{"compound": "reaction Ru(chd)(CO)3* → Ru(CO)3* + chd* on Al-terminated RuAl(100) precovered with 14.9 Al per nm²", "system": "1.61 nm² cell, chd: 1,3-cyclohexadiene", "method": "optB88-vdW//rev-vdW-DF2", "remark": "the same calculation in rev-vdW-DF2 missed its lab check on clean surfaces' barriers; the layer is metastable; DFT didn't follow the whole path", "transition-state energy relative to the gas-phase reactant [eV]": -0.88}
{"compound": "Gd-doped antipolar orthorhombic Pbca HfO₂ with 6.25% Gd on the cation sites and 1.56% charge-compensating O vacancies on the O sites", "system": "in-plane lattice fixed to the polar phase's (111) plane at +2% biaxial strain, most stable orientation of this phase, one Hf₃₀Gd₂O₆₃ special quasirandom structure", "method": "DFT-r2SCAN", "remark": "not checked against measurements", "energy referenced to the polar Pca21 film [meV per formula unit]": -8.9}
{"compound": "structural model 2 of SiO₂ on (111)-oriented Si", "system": "Si atom (bonded to 1 O at 1.56 Å and 3 Si at 2.39 to 2.44 Å; 1.6 Å from the defect's centre; 0.8 Å into the Si from the interface) at an O dangling bond (backed by one Si) (charge 0; spin moment 1 μB; 0.7 Å into the amorphous SiO2 from the interface) in a stack", "method": "DFT-HSE06", "remark": "one small model of the interface; not converged with the cell's size", "ground-state intrinsic atomic orbital (IAO) charge on the silicon atom [e]": 0.70}
{"compound": "the reaction HI* → H* + I* on Mo(110) precovered with 1.8 CH2CHCHCH2 per nm²", "system": "1.12 nm² cell", "method": "rev-vdW-DF2", "remark": "not checked against measurements; the layer has a lower arrangement that the search missed", "reaction energy E_rxn, non-interacting separate adsorbates [eV]": -2.65}
{"compound": "bare GaN(10-10)", "system": "Si atom (bonded to 3 Cl and Si, and to N of the surface) of intact adsorbed Si2Cl6, coverage 1.01 per nm²", "method": "r²SCAN ΔSCF on r²SCAN+rVV10 geometries", "remark": "not checked against measurements; partly dissociated, with a bond stretched by over 18%; at best metastable, as a reacted form is lower", "Si 2p3/2 BE shift (reference: Si attached to Si and 3 Cl in Si₂Cl₆ vapor) [eV]": -1.42, "initial-state contribution to the Si 2p3/2 core-level shift relative to Si bonded to 3 Cl and Si in gas-phase Si₂Cl₆ [eV]": 0.08, "core-hole screening contribution to the Si 2p3/2 binding energy shift with respect to Si bound to 3 Cl and another Si in gaseous Si₂Cl₆ [eV]": -1.50}
{"compound": "InGaZnO₄ quenched into the amorphous state at 270 K ps⁻¹", "system": "O atom (neighbours Ga at 1.95 Å (which has 5 O), Zn at 2.02 Å (5 O), Zn at 2.04 Å (4 O), In at 2.25 Å (5 O)), pristine, quenched model 5, 1 eV broadening, energies calibrated against the measured ZnO peak", "method": "r²SCAN with half a core hole", "remark": "not checked against measurements; a learned potential made the glass", "absolute height of the 1st of 3 peaks in the oxygen K-edge absorption spectrum [Mb]": 0.99, "O K-edge absorption cross section at the 2nd of 3 peaks [Mb]": 0.87, "O K-edge XANES intensity at the top of peak 3 of 3 (as a cross section) [Mb]": 0.82}
{"compound": "beta-Si₃N₄", "system": "P on the Si site complexed with an O interstitial defect (P_Si–Oᵢ), spin magnetic moments of 1 and 0 μB in charge states -2 and -3, respectively, metastable in charge state -3", "method": "DD-r²SCAN", "remark": "one charge is never the lowest (negative U)", "transition level ε(2-/3-) measured from the VBM [eV]": 5.41, "transition level ε(2-/3-) measured down from the CBM [eV]": 1.54}
{"compound": "α-quartz SiO2", "space_group": "P3221", "system": "Al on Si's site next to interstitial F, charge -1, C1 symmetry, atom: the defect's Al, with 4 O as neighbours", "method": "DFT-r2SCAN", "single-atom spring constant k_max along the stiffest direction with all other atoms clamped [eV/Å²]": 37.6, "intermediate principal value of the onsite force-constant tensor Φii (all other atoms clamped) [eV/Å²]": 32.9, "on-site force constant along the softest direction (all other atoms fixed) [eV/Å²]": 19.8}
{"compound": "o-HfO₂", "space_group": "#29", "system": "N on the O site complexed with Sc on the Hf site (NO–ScHf), most favourable atomic arrangement for each defect charge", "method": "DD-r²SCAN", "remark": "not checked against measurements", "ΔV_rel (q = +2, EF = EV) [Å^3]": 3.4, "ΔV_rel (q = +2, EF = EC) [Å^3]": 7.1, "change in formation energy per unit tensile biaxial strain in the (001) plane for charge state +2 with the Fermi level at the valence band maximum [meV/%]": -72, "dE_f/dε (uniaxial stress ∥ [100], tensile ε > 0, q = +2, EF = E_VBM) [meV/%]": 1}
{"compound": "the reaction CoH(PF3)4* → Co(PF3)4* + H* on Co/Si-terminated CoSi(100) precovered with 14.1 Si per nm²", "system": "1.56 nm² cell", "method": "r²SCAN+rVV10//rev-vdW-DF2", "remark": "the same calculation in rev-vdW-DF2 missed its lab check on clean surfaces' barriers; the surface itself rearranges; the slab's lower magnetic state isn't used", "activation barrier relative to the adsorbed reactant [eV]": 0.35, "transition-state energy relative to the gas-phase reactant [eV]": -0.34}
{"compound": "amorphous Si₂N₂O with 1.7 NH₂/nm², 3.4 OH/nm² and 3.4 NH/nm²", "system": "band of the bend of OH bonded to Si (mixed with the rock of NH2 bonded to Si; antisymmetric Si-N stretch of NH bonded to two Si; the 3rd highest in wavenumber of 3 such; one mode per cell), simulation cell of 1.2 nm²", "method": "r²SCAN+rVV10", "remark": "such values missed their lab check in r2SCAN+rVV10; one small patch, and a learned potential made the glass", "harmonic wavenumber [cm⁻¹]": 851}
{"compound": "2×1-reconstructed Ge(001), otherwise H-terminated", "system": "reaction Cl* + H* → HCl(g) (recombinative desorption) at facing atoms of two dimer rows (Ge-Cl and Ge-H), surface supercell of 2.56 nm²", "method": "HSE06-D3(BJ)//r²SCAN+rVV10", "remark": "not checked against measurements; a state with two lone dangling bonds may have a lower, spin-polarized form", "ΔE_rxn (separated products) [eV]": 2.43}
{"compound": "TaSi₂", "space_group": "#180", "system": "C40 crystal, shear plane (0001), shear direction [-12-10], cell otherwise free to relax", "method": "DFT-r2SCAN", "relative volume change at 20% shear strain [%]": 1.1, "relative volume change at 20.5% shear strain [%]": 1.2, "relative volume change at 21% shear strain [%]": 1.2, "relative volume change at 21.4% shear strain [%]": 1.3, "relative volume change at 21.9% shear strain [%]": 1.4, "relative volume change at 22.8% shear strain [%]": 1.8}
{"compound": "La interstitial in a-SnO₂", "system": "charge +3 e, most stable site in each amorphous cell, cell-averaged", "method": "DFT-r2SCAN", "remark": "a learned potential made the glass", "Bader effective charge of La, positive for electron loss [e]": 2.24, "total magnetisation [Bohr magnetons]": 0.0}
{"compound": "C", "space_group": "Fd-3m, cubic", "system": "manganese at a substitutional site, charge 0, spin 1/2, about D2d symmetry, nucleus: C with 3 C at 1.51 Å and 1 Mn at 1.76 Å, 1.76 Å from the atom with the most spin, mean of 4 alike", "method": "DFT-HSE06", "¹³C Fermi contact term a [MHz]": -24.9, "b(¹³C) (where A∥ = a + 2b) [MHz]": -1.75, "atomic spin population (Voronoi partitioning) [electrons]": -0.032, "PAW-sphere s spin population of the atom [electrons]": -0.004, "integrated p spin density inside the atomic PAW sphere [electrons]": -0.033}
{"compound": "Ir", "space_group": "Fm-3m", "system": "cleavage through a sheet of Ag on Ir sites in the (111) plane, 3.91 Ag per nm² or 1 per 4 primitive cells of the plane, neutral cell, cut between atomic planes 2.22 Å apart", "method": "PBEsol on rescaled r²SCAN geometries", "remark": "not checked against measurements", "relaxed cleavage energy (sum over both faces) [J/m²]": 4.60}
{"compound": "the reaction SiCl2F2* → SiCl2F* + F* on Co/Si-terminated CoSi2(110)", "method": "harmonic transition-state theory on RPBE//rev-vdW-DF2", "remark": "DFT didn't follow the whole path", "log10 of the reverse reaction rate per site in s⁻¹ at unit coverages and 300 °C": -0.7, "base-10 logarithm of the reactive sticking coefficient at 300 °C": -17.3}
{"compound": "TaB₂", "space_group": "#191", "system": "Sn on the B site (SnB)", "method": "DFT-r2SCAN", "remark": "not checked against measurements; the ideal crystal is unstable in this method", "dissolution energy of Sn with elemental bulk Sn and B as reference states [eV]": 9.30}
{"compound": "rhombohedral Bi₂Te₃", "space_group": "#166", "system": "Be on the Bi site (BeBi)", "method": "DFT-HSE06", "remark": "this method missed its lab check", "highest stable charge state [e]": 0.00, "q_min (lowest stable charge state) [e]": -1}
{"compound": "the aqueous cleavage of the Si-O bond of Si(CH3)(OH)2-OSi(OH)3 (a cluster model of a low-k organosilicate) by HO2⁻ (keeping its O-O bond)", "system": "3 further explicit waters, etchant at 1 mol/L, associative path", "method": "ωB97M-V/SMD//B3LYP-D4", "remark": "this method missed its lab check", "gas-phase electronic contribution to ΔG‡ at 25 °C [kJ mol⁻¹]": 72.1, "solvation contribution to the Gibbs free energy of activation (implicit solvent, 25 °C) [kJ mol⁻¹]": -1.8, "zero-point vibrational energy (ZPVE) contribution to the Gibbs energy of activation at 25 °C [kJ mol⁻¹]": -1.8, "thermal enthalpy term in the activation free energy at 25 °C [kJ mol⁻¹]": -0.8, "−TΔS‡ at 25 °C [kJ mol⁻¹]": 2.2}
{"compound": "the second intermediate in the aqueous cleavage of the Si-Ge bond of Si(GeH3)(OH)2-GeH3 (a cluster model of SiGe) by HF", "system": "4 further explicit waters, etchant at 1 mol/L, associative path; at this point: with the bond broken and a new group on the center", "method": "B3LYP-D4/C-PCM", "length of the Si–Ge bond to the leaving group [Å]": 4.196, "d(Si–F) of the new bond [Å]": 1.628, "angle between the newly formed bond and the leaving-group bond [deg]": 146}
{"compound": "MgO", "system": "Na on the Mg site complexed with an O vacancy defect (NaMg–VO), charge 0, spin 1/2, about C4v symmetry, nucleus: O with 6 Mg at 2.09 to 2.14 Å, 3.67 Å from the atom with the most spin, mean of 4 alike", "method": "DFT-HSE06", "remark": "the sign means little, as η is near 1", "e²qQ/h for ¹⁷O [MHz]": -0.56, "ηQ": 0.94}
{"compound": "anosovite-type Ta₃N₅", "system": "Fe interstitial defect (Feᵢ)", "method": "DD-RSH-CAM", "remark": "a lower state may be missing; this method missed its lab check on levels", "spectral width of the emission at room temperature (e⁻ capture, initial q = +3) [eV]": 0.47}
{"compound": "reaction Ru(PhEt)(chd)* → Ru(chd)* + PhEt* on Ru(0001) precovered with 3.8 NH per nm²", "system": "1.59 nm² cell, PhEt: ethylbenzene, chd: 1,3-cyclohexadiene", "method": "RPBE//rev-vdW-DF2", "remark": "the clean surface's value is doubtful", "change in apparent activation energy relative to the clean surface, both measured from the gas phase [eV]": 0.31}